Within an estimate of Ce³⁺'s light (r2SCAN+U ΔSCF and a learned potential's force constants), sodalite-type Al6Sr4O12Se is found to have an estimated Stokes shift of Ce³⁺ of 0.13 eV and an estimated width of each of Ce³⁺'s two emission bands at 300 K of 145 meV.